Computed values

bare wurtzite ZnO(10-10), ordered monolayer of the phosphonic acid C10H6F17O3P (R-PO(OH)2 → RPO3H* + H*, R = 1H,1H,2H,2H-perfluorodecyl, H* on a surface anion), 2.39 molecules per nm², 2 per cell / rev-vdW-DF2 (remark: this kind of calculation missed its lab check) / monolayer height, measured from the uncoated surface's highest atom to the molecules' highest atom with H omitted: 11.7 angstrom
Ir(111) (clean surface), ordered monolayer of the amine C4H11N (R-NH2 → RNH2*, R = butyl), areal density 4.49 nm⁻², 2-molecule supercell / rev-vdW-DF2 (remark: this kind of calculation missed its lab check) / monolayer height, measured from the uncoated surface's highest atom to the molecules' highest atom with H omitted: 6.5 angstrom
bare (10-10)-oriented GaN surface, ordered monolayer of the thiol C4H10S (R-SH → RS* + H*, R = butyl, H* on a surface anion), areal density 2.43 nm⁻², 2-molecule supercell / rev-vdW-DF2 (remark: this kind of calculation missed its lab check) / monolayer height, measured from the uncoated surface's highest atom to the molecules' highest atom with H omitted: 3.7 angstrom
bare (101) surface of anatase TiO2, ordered monolayer of the phosphonic acid C7H9O3P (R-PO(OH)2 → RPO3H* + H*, R = benzyl, H* on a surface anion), areal density 5.17 nm⁻², 2-molecule supercell / rev-vdW-DF2 (remark: this kind of calculation missed its lab check; protons moved, so the layer isn't quite the equation's product) / monolayer height, measured from the uncoated surface's highest atom to the molecules' highest atom with H omitted: 7.8 angstrom
bare (100)-oriented MgO surface, ordered monolayer of the amine C8H19N (R-NH2 → RNH2*, R = octyl), areal density 3.79 nm⁻², 1-molecule supercell / rev-vdW-DF2 (remark: this kind of calculation missed its lab check) / monolayer height, measured from the uncoated surface's highest atom to the molecules' highest atom with H omitted: 8.9 angstrom
2×1 reconstruction of Ge(100) with one H at each end of every dimer, ordered monolayer of the alkene C14H25F3 (Ge-H* + R-CH=CH2 → Ge-CH2CH2R*, R = 12,12,12-trifluorododecyl), areal density 3.13 nm⁻², 2-molecule supercell / rev-vdW-DF2 (remark: this kind of calculation missed its lab check) / monolayer height, measured from the uncoated surface's highest atom to the molecules' highest atom with H omitted: 12.8 angstrom
bare tetragonal SrTiO3(001), TiO2-ended, ordered monolayer of the carboxylic acid C19H38O2 (R-COOH → RCOO* + H*, R = octadecyl, H* on a surface anion), areal density 3.3 nm⁻², 1-molecule supercell / rev-vdW-DF2 (remark: this kind of calculation missed its lab check) / monolayer height, measured from the uncoated surface's highest atom to the molecules' highest atom with H omitted: 15.8 angstrom
bare rutile GeO2(110), ordered monolayer of the amine C8H19N (R-NH2 → RNH2*, R = octyl), areal density 3.74 nm⁻², 2-molecule supercell / rev-vdW-DF2 (remark: this kind of calculation missed its lab check; sensitive to the slab's thickness) / monolayer height, measured from the uncoated surface's highest atom to the molecules' highest atom with H omitted: 7.7 angstrom
Ru(10-10) (clean surface), ordered monolayer of the phosphonic acid C4H11O3P (R-PO(OH)2 → RPO3H* + ½ H2, R = butyl), areal density 4.36 nm⁻², 1-molecule supercell / rev-vdW-DF2 (remark: this kind of calculation missed its lab check) / monolayer height, measured from the uncoated surface's highest atom to the molecules' highest atom with H omitted: 7.5 angstrom
Re(0001) (clean surface), ordered monolayer of the carboxylic acid C19H38O2 (R-COOH → RCOO* + ½ H2, R = octadecyl), areal density 3.81 nm⁻², 1-molecule supercell / rev-vdW-DF2 (remark: this kind of calculation missed its lab check) / monolayer height, measured from the uncoated surface's highest atom to the molecules' highest atom with H omitted: 18.3 angstrom
bare α-Al2O3(1-102), ordered monolayer of the amine C18H39N (R-NH2 → RNH2*, R = octadecyl), 2.74 molecules per nm², 2 per cell / rev-vdW-DF2 (remark: this kind of calculation missed its lab check) / monolayer height, measured from the uncoated surface's highest atom to the molecules' highest atom with H omitted: 12.4 angstrom
theta-TaN(0001) terminated by Ta, ordered monolayer of the phosphonic acid C18H39O3P (R-PO(OH)2 → RPO3H* + ½ H2, R = octadecyl), areal density 3.36 nm⁻², 1-molecule supercell / rev-vdW-DF2 (remark: this kind of calculation missed its lab check; a packing that reacted further is lower, so the layer may not last) / monolayer height, measured from the uncoated surface's highest atom to the molecules' highest atom with H omitted: 17.1 angstrom
bare WC(0001), ending in W, ordered monolayer of the carboxylic acid C19H38O2 (R-COOH → RCOO* + ½ H2, R = octadecyl), areal density 4.55 nm⁻², 1-molecule supercell / rev-vdW-DF2 (remark: this kind of calculation missed its lab check; a carboxylate has bent over, and binds through its carbon too) / monolayer height, measured from the uncoated surface's highest atom to the molecules' highest atom with H omitted: 20.1 angstrom
Rh(111) (clean surface), ordered monolayer of the thiol C12H10S (R-SH → RS* + ½ H2, R = biphenyl-4-yl), areal density 4.6 nm⁻², 2-molecule supercell / rev-vdW-DF2 (remark: this kind of calculation missed its lab check) / monolayer height, measured from the uncoated surface's highest atom to the molecules' highest atom with H omitted: 10.3 angstrom
Ta(110) (clean surface), ordered monolayer of the phosphonic acid C8H19O3P (R-PO(OH)2 → RPO3* + H2, R = octyl), areal density 4.35 nm⁻², 1-molecule supercell / rev-vdW-DF2 (remark: this kind of calculation missed its lab check) / monolayer height, measured from the uncoated surface's highest atom to the molecules' highest atom with H omitted: 11.3 angstrom
Ti(0001) (clean surface), ordered monolayer of the carboxylic acid C7H6O2 (R-COOH → RCOO* + ½ H2, R = phenyl), areal density 4.49 nm⁻², 2-molecule supercell / rev-vdW-DF2 (remark: this kind of calculation missed its lab check; r2SCAN+rVV10's magnetism here may be an artefact; a carboxylate has bent over, and binds through its carbon too; without spin, though the layer may be magnetic) / monolayer height, measured from the uncoated surface's highest atom to the molecules' highest atom with H omitted: 5.9 angstrom